Simulation summary

Task: estimate the rev-vdW-DF2//r2SCAN+rVV10 result for the ligand transfer F* + SnCl4 → Cl* + SnFCl3, which hands Cl to a top Si atom (originally bonded to 3 O and 1 F) on F-covered α-cristobalite SiO<sub>2</sub>(101), 4.9 F per nm² (1.63 nm² cell) (remark: not checked against measurements).
Answer: energy of adsorption before the reaction step (negative if bound) -0.30 eV, overall reaction energy, separated reactants to separated products 0.81 eV, reaction energy with products still adsorbed, relative to the separated reactants 0.48 eV and product desorption energy 0.33 eV